Simulation summary

ordered Cd0.75Zn0.25Se0.25Te0.75 [R3m, No. 160] / Stillinger-Weber (force field) (remark: without LO-TO splitting) / maximum zone-center phonon frequency (no LO-TO splitting): 287 cm^-1
Sn2CSi5 [Cmm2] / PBE0 (remark: doubtful: the k-points may have missed a band edge, or a crossing of bands) / calculated minimum direct band gap: 0.416 eV
MgKP [P4/nmm, No. 129], (110) plane strained biaxially by -4.5% / PBE (remark: without LO-TO splitting) / maximum zone-center phonon frequency (no LO-TO splitting): 347 cm^-1
GeSi2 [Imma] / LDA / V/N: 21 A^3/atom